At the LDA level, B1 MgTe shows a computed bandgap of 0.34 eV. Experimentally, MgTe (phase not stated) has a band gap of 3.49 eV.
At the GGA-PBEsol level, CuSb (Fm-3m) shows a computed bandgap of 0.00 eV.
At the GGA-PBEsol level, V3Mo3Al2C4 (P-3m1) shows a computed bandgap of 0.00 eV.
According to HSE, AgGaSn (Fmmm) (on the lattice of CuGaSn) has a computed bandgap of 0.00 eV.
At the HSE level, BeZn₄S₄Te (R3m, #160) (-2.4% uniaxial strain parallel to [112̄0]) shows a computed bandgap of 0.94 eV.
According to B3PW91, Li₃NbO₄ (I4/mmm, #139) (biaxial ε∥ = +1.5%, (110) plane) has a computed bandgap of 2.92 eV.
According to BEEF-vdW, MgCN2 (R-3m) (+1.5% shear strain between [11-20] and [1-100]) has a computed bandgap of 3.90 eV.
According to HSE12, Zn₃Y (Pm3̄m, #221) has a computed bandgap of 0.00 eV.